Calculations on ScHf3N4 in Cmmm with r²SCAN yield a theoretical density of 11.48 g cm⁻³, an E_hull (compound itself excluded from the hull) of 8 meV per atom, a cohesive energy of the solid of 7.29 eV per atom and an electronic DOS g(EF) of 0.27 per eV per atom.